Simulation summary

La5 Pt1 Zn2 (space group Pbam, no. 55)
functional: r2SCAN meta-GGA
bare intraband plasma frequency ħω_p: 2.19 eV
minimum principal-axis bare plasma energy ħω_p,min: 2.06 eV
energy of the lowest plasmon mode: 11.17 eV
−ε1/ε2 at 633 nm: 0.45
fraction of incident sunlight absorbed by an opaque specimen: 36 %
VLT (10 nm film): 24 %

LiMn3(HSeO3)6(SeO3)2 (space group R-3)
functional: r2SCAN+U
Mn quadrupolar coupling constant CQ (absolute value): 9.36 MHz
highest ν_NQR(Mn): 2.56 MHz
main component Vzz of the EFG tensor at H: 2.71 ×10²¹ V/m²
asymmetry parameter η of the H EFG tensor: 0.16
H quadrupolar coupling constant CQ (absolute value): 0.187 MHz
highest ν_NQR(H): 0.148 MHz

As3 La2 Y1 (space group P-3m1, no. 164)
functional: r2SCAN+rVV10
imaginary part of the dielectric constant due to interband transitions at 3 eV: 8.9
imaginary part of the dielectric constant due to interband transitions at 5 eV: 8.5

Ga1 Ni1 Sn1 (space group F-43m, no. 216)
functional: r2SCAN meta-GGA
L* value: 80
CIELAB a*: -8
CIE b*: -11
CIELAB chroma C*: 13

NaLiBaSn (space group F-43m)
functional: HSE06 hybrid DFT
calculated E_gap: 0.00 eV

Nb2W3Mo4 (space group P-3m1)
functional: r2SCAN meta-GGA
Nb-4d N(EF) per eV per Nb atom: 0.35
W-5d N(EF) per eV per W atom: 0.34
Mo-4d N(EF) per eV per Mo atom: 0.37

Pt2SbS4 (space group I41/a)
functional: r2SCAN meta-GGA
real dielectric function ε1(633 nm): 17
imaginary part of the relative permittivity at 633 nm: 6.3

Ni1 P3 Si2 (space group Imm2, no. 44)
functional: r2SCAN meta-GGA
elastic modulus c44: 83.0 GPa
elastic modulus c55: 76.0 GPa
elastic modulus c66: 39.0 GPa

perovskite YbCrO3
functional: r2SCAN+U
calculated Eg^dir: 0.36 eV
bandgap calculated with spin–orbit coupling (SOC): 0.36 eV

Pa1 S1 Se2 (space group P21/m, no. 11)
functional: r2SCAN+rVV10
plasma energy: 2.75 eV
root mean square (RMS) electron velocity on the Fermi surface: 3.69 ×10⁵ m/s
bulk resistivity × electron mean free path: 34.0 ×10⁻¹⁶ Ω m²
minimum unscreened plasma frequency: 0.18 eV
ħω_p (max): 4.64 eV
best-axis ρλ: 13.8 ×10⁻¹⁶ Ω m²

Be1 Cl4 Na1 Rb1 (space group P21/m, no. 11)
functional: r2SCAN+rVV10 shifted to the HSE06 gap
RI (long-wavelength limit): 1.63
high-frequency dielectric constant: 2.65
index of refraction at 589 nm: 1.65
birefringence in the long-wavelength limit: 0.009
589 nm birefringence: 0.009
Abbe number Vd: 54

O7 Pt1 Rb4 Si2 (space group P-1, no. 2)
functional: r2SCAN meta-GGA
effective mass of electrons: 2.90 mₑ